First-principles data

## Ge2STe (110) (P2_1/m, monoclinic), t_film = 9.9 Å
hybrid DFT (HSE06) results
surface energy: 0.21 J/m²

## Nb2CoRh (C2/m)
DFT (r2SCAN) results
density: 9.686 g/cm³
mean distance to the nearest neighbour: 2.657 Å
lattice constant a: 9.011 Å
lattice constant b: 5.521 Å
lattice constant c: 6.556 Å
β of the conventional cell: 133.0 °

## Rh6NiPt (Cmmm, orthorhombic)
hybrid DFT (HSE06) results
remark: doubtful
highest zone-centre vibration of the computed cell: 236.9 cm⁻¹

## PdAu8 (I4/mmm, tetragonal)
DFT (PBEsol) results
density of states within about 0.2 eV of the Fermi level: 0.290 states/eV per atom
shear modulus (Hill average): 27.29 GPa
Young's modulus (Hill average): 77.90 GPa
elastic constant C11: 224.5 GPa
elastic constant C12: 147.6 GPa
elastic constant C13: 167.7 GPa

## InAlN2 (010) (Pna2_1, orthorhombic), t_film = 13.3 Å
hybrid DFT (HSE06) results
surface energy: 1.88 J/m²

## LaPdSn (P31m, trigonal)
r2SCAN+SOC results
density of states within about 0.4 eV of the Fermi level: 0.367 states/eV per atom

## SrYAu2Zn2 (11-20) (P-3m1, trigonal), t_film = 6.8 Å
vdW-DF2 results
remark: doubtful
density of states within about 0.2 eV of the Fermi level: 0.864 states/eV per atom

## Ca2Ni3P4 (P-4m2), neutral Ca vacancy, 36-atom cell, from the pure elements
hybrid DFT (HSE06) results
remark: doubtful: it includes the strain energy of another functional's geometry
defect formation energy: 4.00 eV

## Pb2HfTiO6 (Cm, monoclinic), neutral Pb monovacancy (VPb) (site 1 of 2), 30-atom host supercell
DFT (r2SCAN) results
computed widest gap near the Fermi level: 3.111 eV
computed gap between filled and empty levels: 0.000 eV

## Te2Se, neutral Te monovacancy (VTe) (6-fold site) in a sheet, 48-atom host supercell
DFT-LDA results
remark: doubtful: the cells may differ in a second way, such as a distortion that only some of them made, so their differences needn't come from the stated change
ionization potential: 5.79 eV

## NbCu2Al (P4/mmm, tetragonal)
hybrid DFT (HSE06) results
computed band gap: 0.00 eV

## TiNi4Al5 (P4/mmm, tetragonal), Co substituting for Ni (CoNi) (site 2 of 2), 1 out of 16
rMS-RPBEl results
remark: doubtful: it includes the strain energy of another functional's geometry
substitution energy: 0.30 eV